{"formula": "CsRh2F7", "sg": "C2/c", "xc": "r2SCAN", "volume [Å³ per atom]": 14.8}
{"formula": "CuCaSr3", "sg": "Pm-3m", "xc": "r2SCAN", "volume [Å³ per atom]": 45.1}